[GFN1-xTB (tight binding)] ordered AlAs0.875Sb0.125 (Pm), +2.4% uniaxial strain parallel to [010]: average volume per atom = 22.2 Å3/atom
[LDA] Cd2 Se3 Sn2 Te1 (P4/mmm): C33 = 134.9 GPa, C44 = 19.26 GPa, Poisson's ratio (Hill) = 0.292, polycrystalline longitudinal sound velocity = 3.880 km/s, transverse sound velocity vt of the polycrystalline aggregate = 2.104 km/s, elastic-constant Debye temperature TD = 239.4 K